Computed values

According to PBEsol, Rh on Ge's site in zinc-blende GeSi (space group F-43m) (ordered model, neutral, 1 unpaired electron) (remark: rough, as its electronic state depends on the k-points) has a distance from Rh to Si (the nearest Si) of 2.29 Å, a stretching force constant between Rh and Si (the nearest Si) of 9.9 eV/Å², a distance from Rh to Si (the 2nd to 4th nearest Si) of 2.30 Å and a stretching force constant between Rh and Si (the 2nd to 4th nearest Si) of 8.7 eV/Å².